Crystal	Space group	Case	Functional	Remark	Result
the gas-phase dissociative ionization e⁻ + CoF(CO)2 → CoF(CO)⁺ + CO + 2 e⁻	-	-	CCSD(T)//ωB97X-D3(BJ)	not checked against measurements; a large triples correction	minimum energy thermochemically required for the reaction at 0 K 9.70 eV
wurtzite AlN with Lu on 16.7% of the cation sites	-	stress-free, one quasi-random Al40Lu8N48 cell	r2SCAN+rVV10	not checked against measurements	a-axis lattice constant 3.207 Å; cell parameter c 5.047 Å
Al$_8$Mo$_3$	C2/m	Al-rich by 0.2 at.%, β = 101°	RPBE + dilute-defect thermodynamics	the same calculation in r2SCAN missed its lab check on diffusion in compounds	effective activation energy for diffusion via Al vacancies along the b axis at 300 °C (formation + migration) 3.10 eV; Q$_{eff}$ for Al interstitial-mediated diffusion, ∥ b, 300 °C (E$_f$ + E$_m$) 3.21 eV
Mo(110) slab with a p(2×1) array of O adatoms in threefold-coordinated hollows (½ monolayer)	-	surface Mo atom (bonded to H, O and 10 Mo, and to Br of the adsorbate; 1.1 Å below the adsorbate-free surface's top heavy atom) beside reacted HBr (split into Br (on Mo) and H (on Mo)), coverage 0.89 × 10¹⁴ cm⁻²	PBEsol ΔSCF on r2SCAN+rVV10 geometries	other products may be lower	Fermi-referenced Mo 3d5/2 XPS binding energy calibrated to a single measured peak 228.20 eV; E$_B$(Mo 3d5/2) − E$_B$(substrate Mo 3d5/2) 0.30 eV
isolated Br⁰–Bi⁰ atom pair	-	lowest electronic state found, interaction energy divided by the bare nuclear Coulomb repulsion	scalar-relativistic r2SCAN	not checked against measurements	φ(r = 0.8 Å) 0.0129; φ(r = 0.9 Å) 0.00896; φ(r = 1 Å) 0.00630
substitutional P on one Si site 4.1 Å below the Si-terminated NbSi$_2$(10$\bar{1}$2) surface	-	-	r2SCAN+rVV10 on rescaled rev-vdW-DF2 geometries	the same calculation in rev-vdW-DF2 missed its lab check on pure metals	ΔE$_{sub}$ (P from PH$_3$(g) − 3/2 H$_2$(g), Si to Si(s)) -0.39 eV
TiN(001)/m-ZrO$_2$(010)/TiN(001) (+5.5 O/nm²)	-	O vacancy (2.0 Å into the monoclinic ZrO2(010) from the electrode's outer plane; nearest its centre are O at 1.1 Å, Ti at 2.0 Å and O at 2.1 Å) in a stack	PBEsol on r2SCAN geometries	atoms' shifts narrowly missed their lab check; one small model of the interface; includes a wider rearrangement of the stack; atoms move off their sites; the defect has rebonded away from its first site	defect-induced initial-state N 1s CLS of a single atom at 2.5 Å from the centre of the defect 0.05 eV; defect-induced initial-state Zr 3d CLS of a single atom at 2.6 Å from the centre of the defect -0.19 eV; defect-induced initial-state N 1s CLS of a single atom at 3.1 Å from the centre of the defect 0.09 eV; defect-induced initial-state O 1s CLS of a single atom at 3.1 Å from the centre of the defect -0.13 eV; defect-induced initial-state Ti 2p CLS of a single atom at 3.1 Å from the centre of the defect -0.03 eV; defect-induced initial-state Ti 2p CLS of a single atom at 3.2 Å from the centre of the defect 0.02 eV
zinc-blende AlP	F-43m	As on Al's site, charge +2, no free-carrier scattering, 1e20 defects/cm³, 300 K, relaxation-time approximation	r2SCAN + T-matrix and Boltzmann transport	this method missed its lab check on dopants that give free carriers; the defect's scattering is probably a little low	frequency up to which the spectral thermal conductivity integrates to 50% of κ$_{lat}$ 2.4 THz; phonon mean free path (MFP) at which cumulative κ reaches 50% of the total 230 nm
amorphous In-Ga-Zn oxide (In:Ga:Zn = 2:3:1)	-	O atom (bonded to 1 In and 2 Ga at 1.84 to 2.21 Å), defect-free, quenched sample 2	r2SCAN with semicore states	such values missed their lab check; a learned potential made the glass	¹⁷O quadrupolar coupling constant C_Q 4.71 MHz
amorphous SiO$_2$ (OH/Si = 1/6, modeled as Si$_{36}$O$_{75}$H$_6$)	-	reaction Si-OH + HCl → Si-Cl + H2O of one molecule with one Si-OH bond, scissile bond 1.61 Å, one site picked for a low-lying TS, Si reaction center bound to 4 O, departing O bound to 1 H and 1 Si at 125° from the scissile bond	transition-state theory on r2SCAN+rVV10	not checked against measurements; the glass is a bond-switching model; the highest of 2 saddles; no tunnelling or back reaction	log₁₀ A (pre-exponential factor A in s⁻¹, with zero-point correction, 25 °C) 11.2; log10(k/s⁻¹) at 400 °C, with the molecule already next to the bond 4.6; log10(r/s⁻¹) for the per-bond rate r at 400 °C and an equilibrium gas pressure of 1 bar -0.3; log₁₀ A (pre-exponential factor A in s⁻¹, with zero-point correction, 400 °C) 11.5; log10(k/s⁻¹) at 900 °C, with the molecule already next to the bond 7.6; log10(r/s⁻¹) for the per-bond rate r at 900 °C and an equilibrium gas pressure of 1 bar 2.0
amorphous In-Ga-Zn-O (In:Ga:Zn = 2:2:1)	-	O atom (bonded to 3 In and 1 Ga; to 3 In without the defect; 3.15 Å from the defect) at interstitial H (charge -1; as a hydroxyl; nearest metals Ga at 2.4 Å, In at 2.6 Å, In at 2.7 Å, In at 3.2 Å and In at 3.2 Å)	r2SCAN	not checked against measurements; a learned potential made the glass; metals trap two of the electrons, and in HSE06 such forms are almost never as stable as charge +1; includes a lasting rearrangement of the glass; without the cell's charged background, about 0.2 eV higher per unit of positive charge; with the core hole its sign may differ	O 1s binding energy shift in the initial-state approximation, relative to the O mean in the pristine film -0.07 eV; initial-state O 1s core-level binding energy shift relative to the same atom in the defect-free structure 0.30 eV
[TiO(H$_2$O)$_5$]²⁺ + HF ⇌ [TiF(OH)(H$_2$O)$_4$]²⁺ + H$_2$O in water	-	-	ωB97M-V/SMD//B3LYP-D4 with 12 explicit outer waters	not checked against measurements, and ωB97M-V/SMD's mean absolute error on binding constants is 1.8 log units; a structure keeps a stray imaginary mode	log K at 25 °C 6.0; standard Gibbs free energy change for the reaction at 25 °C -34.5 kJ mol⁻¹
next CO adsorbed on the (111) face of iridium with an existing adlayer of 3.9 CO/nm²	-	supercell area of 1.03 nm²	r2SCAN+rVV10//rev-vdW-DF2	the same calculation in rev-vdW-DF2 missed its lab check on clean surfaces	E$_{ad}$ (negative = bound) -2.18 eV; coverage-induced change in adsorption energy from the clean surface (positive if weaker) 0.25 eV
the gas-phase ion-pair formation e⁻ + LaCl3(C2H4) → LaCl2(C2H4)⁺ + Cl⁻ + e⁻	-	-	ωB97M-V//ωB97X-D3(BJ)	not checked against measurements	minimum energy thermochemically required for the reaction at 0 K 7.34 eV
Zr$_3$Al	Pm$\bar{3}$m	point defect Cl$_{i}$	PBEsol + defect scattering theory	not checked against measurements	dilute-limit defect resistivity per at.% 33.2 μΩ cm per at.%
splitting of chemisorbed AlHF$_2$ into adsorbed AlHF and a fluorine adatom on Al-terminated Al$_3$Ti(110)	-	-	rev-vdW-DF2	this method missed its lab check	activation energy from the adsorbed reactant 0.62 eV; apparent activation barrier, referenced to the gas-phase reactant -1.24 eV